Task: estimate the HSE06-D3(BJ)//r²SCAN+rVV10 result for the reaction N-H* + SiH3(NEt2) → N-SiH3* + HNEt2 (first ligand exchange) on β-Si3N4(0001) with 6.0 NH2 and 6.0 NH per nm² (1.50 nm² cell) (remark: not checked against measurements).
Answer: E(pre-reaction complex) − E(surface) − E(gas-phase reactant) -0.59 eV, reaction energy from separated reactants to separated products -0.48 eV, E(adsorbed products before desorption) − E(separated reactants) -0.78 eV and ΔE for desorption of the volatile product 0.30 eV

Q: What does r²SCAN+rVV10 give for the etch step (*Ge)2(*GeF)GeF + NH3(g) → (*Ge)2(*GeF)Ge(NH2) + HF(g) (NH3 replacing F) on F-terminated Ge(100)-(2×1) (one F per dimer atom) (in-plane cell area of 1.28 nm²) (remark: not checked against measurements)?
A: The E<sub>ads</sub> = E(surface + reactant) − E(surface) − E(reactant) is -0.94 eV, the reaction energy from separated reactants to separated products is 0.24 eV, the ΔE<sub>rxn</sub> (separated reactants → separated products, best site found) is 0.18 eV, the ΔE<sub>rxn</sub> from isolated reactants to adsorbed products (before desorption) is -0.49 eV and the energy required to desorb the volatile reaction product is 0.74 eV.

Q: What does rev-vdW-DF2//r²SCAN+rVV10 give for the reaction O-AlEt2* + OH → O-AlEt(OH)* + Et (ligand's substitution by a radical; following O-H* + AlEt3 → O-AlEt2* + C2H6; the grafted Al is bonded to one O and one OH of the surface) on silanol-terminated SiO<sub>2</sub>(101) in the α-cristobalite structure, α<sub>OH</sub> = 4.9 OH/nm² (single silanols only) (surface supercell of 1.63 nm²) (remark: not checked against measurements; the surface has already gained unpaired spins)?
A: The adsorption energy before reaction, E(adsorbed) − E(separated) is -2.88 eV.

Q: What does RPBE//r²SCAN+rVV10 give for the reaction Si-H* + B(OEt)3 → Si-B(OEt)2* + EtOH (ligand exchange on a hydrogen-ended surface) on H-terminated Si(100)-(2×1) with one H per dimer atom (simulation cell of area 1.18 nm²) (remark: not checked against measurements)?
A: The E(pre-reaction complex) − E(surface) − E(gas-phase reactant) is 0.37 eV, the reaction energy from separated reactants to separated products is 1.40 eV, the overall reaction energy at the most favourable site found (isolated reactants → isolated products) is 1.27 eV, the E(adsorbed products before desorption) − E(separated reactants) is 1.84 eV and the ΔE for desorption of the volatile product is -0.44 eV.